Computed values

| formula | symmetry | case | method | E_vac − E_CBM [eV] |
|---|---|---|---|---|
| BAlN2 | Pmn2_1 | (100)-oriented surface, film thickness 7.1 Å | PBE0@PBE | 1.67 |